Simulation summary

Calculations on CsLiPu2F8 (space group P2/m) with r²SCAN yield an energy above hull of 109 meV/atom, a cohesive energy of 5.02 eV/atom, a density of 6.29 g/cm³ and a formation energy with spin-orbit coupling of -3.681 eV/atom.
Calculations on HfZrBi (space group I4mm) with r²SCAN yield a field gradient Vzz (Hf) of -8.94 ×10²¹ V/m², a field gradient's asymmetry (Hf) of 0.00, a quadrupole coupling size (Hf) of 729 MHz, a highest NQR line (Hf) of 156 MHz, a field gradient Vzz (Zr) of -2.64 ×10²¹ V/m² and a field gradient's asymmetry (Zr) of 0.00.
With r²SCAN, we obtain for NdPdZn (space group P-62m) (remark: metallic, and in good metals electrons carry most of the heat) a bulk over shear modulus of 3.13, a longitudinal sound speed of 3.85 km/s, a transverse sound speed of 1.82 km/s, a mean sound speed of 2.05 km/s, a Debye temperature of 222 K and a minimum lattice thermal conductivity of 0.55 W/(m K).
Calculations on Ca3PtSn3Ge2 (space group P-62m) with r²SCAN yield a mean Bader charge (Ca) of 1.38 e, a mean Bader charge (Pt) of -1.40 e, a mean Bader charge (Sn) of -0.08 e and a mean Bader charge (Ge) of -1.26 e.
Calculations on CaScMo2O8 (space group I-4) with r²SCAN+U shifted to the HSE06 gap yield a calculated onset above band gap of 0.06 eV, an onset of direct absorption at 10 per μm of 2.00 eV, a direct absorption at 589 nm of 5.5 per μm and an efficiency of an ideal solar cell 0.5 μm thick by direct absorption of 15.4 %.
With r²SCAN, we obtain for La2Cu2P3 (space group C2/m) a band centre from the Fermi level (filled shells, P 3p) of -3.21 eV.
With r²SCAN shifted to the HSE06 gap + SOC, we obtain for Cs2TlIrF6 (space group Fm-3m) an onset of direct absorption at 10 per μm of 6.18 eV, a direct absorption at 589 nm of 0.00 per μm and an efficiency of an ideal solar cell 0.5 μm thick by direct absorption of 0.2 %.
With r²SCAN, we obtain for NbCr2Ni9 (space group P4/mmm) a states at the Fermi level of 0.55 per eV per atom.